MoCu2Br6 (R-3, no. 148), 2D sheet, number of layers: 1 / TM (remark: doubtful: it includes the strain energy of another functional's geometry) / formation energy: -0.5 eV per atom
Cu2Co3RuTi6 (P4mm, no. 99) / DFT (PBEsol) / density of states within about 0.4 eV of the Fermi level: 1.075 states/eV per atom / spin polarisation near the Fermi level: 0.80 % / largest spin moment on one atom: 0.402 μB